Simulation summary

Compound & Case & Theory & Remark & C_Q (e²qQ/h) of ⁶⁷Zn [MHz] & Electric field gradient asymmetry parameter \\
\hline
amorphous phase of In-Ga-Zn-O with 1:1:4 cation stoichiometry & Zn atom (bonded to 4 O; 2.12 Å from the defect) at an O vacancy holding two H (charge 0; as two H on metals; the missing O was bonded to 4 Zn; nearest metals Zn at 1.9 Å, Zn at 2.0 Å, Zn at 2.1 Å, Zn at 2.1 Å and Zn at 3.7 Å) & DFT-r2SCAN & such values missed their lab check; a learned potential made the glass; includes a lasting rearrangement of the glass & 19.2 & 0.62 \\